| formula | symmetry | functional | result |
|---|---|---|---|
| RbGa3(SeO3)2F6 | P63mc | r2SCAN | Rb 4p electron count per atom (filled states) 6.0; mean energy of the filled rubidium 4p states measured from the valence band edge -8.24 eV; Ga 4s electron count per atom (filled states) 0.5; mean energy of the filled gallium 4s states measured from the valence band edge -6.48 eV; Ga 4p electron count per atom (filled states) 0.7; mean energy of the filled gallium 4p states measured from the valence band edge -4.49 eV |
| ScSi2 | I41/amd | r2SCAN | Sc 3d electron count per atom (filled states) 2.1; normalized first moment of the occupied Sc 3d projected density of states about EF -2.02 eV; Si 3p electron count per atom (filled states) 2.9; normalized first moment of the occupied Si 3p projected density of states about EF -3.22 eV |
| Zn3AsI3 | Pm | r²SCAN+rVV10 | Zn 3d electron count per atom (filled states) 10; mean energy of the filled zinc 3d states measured from the valence band edge -6.72 eV; As 4s electron count per atom (filled states) 1.8; mean energy of the filled arsenic 4s states measured from the valence band edge -10.33 eV; As 4p electron count per atom (filled states) 4.6; mean energy of the filled arsenic 4p states measured from the valence band edge -1.86 eV |
| Ba2AlZrS5 | Cmc21 | r²SCAN+rVV10 | Ba 5p electron count per atom (filled states) 6.0; normalized first moment of the occupied Ba 5p projected density of states about EF -14.23 eV; Al 3p electron count per atom (filled states) 1.7; Zr 4d electron count per atom (filled states) 2.8; S 3p electron count per atom (filled states) 5.0; normalized first moment of the occupied S 3p projected density of states about EF -4.49 eV |
| LiAm(CN2)2 | P21/m | r2SCAN | Am 6d electron count per atom (filled states) 1.3; mean energy of the filled americium 6d states measured from the valence band edge -4.99 eV; Am 5f electron count per atom (filled states) 6.2; mean energy of the filled americium 5f states measured from the valence band edge -0.98 eV; C 2p electron count per atom (filled states) 1.9; mean energy of the filled carbon 2p states measured from the valence band edge -5.73 eV |
| Nd2MoO4(SeO3)2 | P-1 | r2SCAN | Nd 5d electron count per atom (filled states) 1.1; mean energy of the filled neodymium 5d states measured from the valence band edge -3.42 eV; Mo 4d electron count per atom (filled states) 3.4; mean energy of the filled molybdenum 4d states measured from the valence band edge -4.30 eV; Se 4p electron count per atom (filled states) 2.1; mean energy of the filled selenium 4p states measured from the valence band edge -4.84 eV |
| L21 YAu2In | - | r2SCAN | In 5p electron count per atom (filled states) 2.5; normalized first moment of the occupied In 5p projected density of states about EF -3.10 eV |
| C2H9B7Sb2 | Pna21 | r²SCAN+rVV10 | Sb 5p electron count per atom (filled states) 2.7; mean energy of the filled antimony 5p states measured from the valence band edge -2.58 eV; H 1s electron count per atom (filled states) 0.9; mean energy of the filled hydrogen 1s states measured from the valence band edge -4.71 eV |
| TiZn2 | Fd-3m | r2SCAN | Ti 3d electron count per atom (filled states) 3.2; normalized first moment of the occupied Ti 3d projected density of states about EF -1.32 eV; Zn 3d electron count per atom (filled states) 9.9; normalized first moment of the occupied Zn 3d projected density of states about EF -7.57 eV |
| C5NCl5 | Pc | r²SCAN+rVV10 | C 2p electron count per atom (filled states) 2.3; mean energy of the filled carbon 2p states measured from the valence band edge -5.51 eV; N 2p electron count per atom (filled states) 3.5; mean energy of the filled nitrogen 2p states measured from the valence band edge -3.88 eV; Cl 3p electron count per atom (filled states) 5.0; mean energy of the filled chlorine 3p states measured from the valence band edge -3.00 eV |
| Ti2CoRhAs2 | Pm | r2SCAN | Ti 3d electron count per atom (filled states) 2.9; mean energy of the filled titanium 3d states measured from the valence band edge -1.98 eV; Co 3d electron count per atom (filled states) 8.0; mean energy of the filled cobalt 3d states measured from the valence band edge -1.81 eV; Rh 4d electron count per atom (filled states) 8.3; mean energy of the filled rhodium 4d states measured from the valence band edge -3.16 eV |
| C17H13CuN3O6 | C2 | r²SCAN+rVV10 | C 2p electron count per atom (filled states) 2.6; mean energy of the filled carbon 2p states measured from the valence band edge -5.38 eV; O 2p electron count per atom (filled states) 4.7; mean energy of the filled oxygen 2p states measured from the valence band edge -3.50 eV |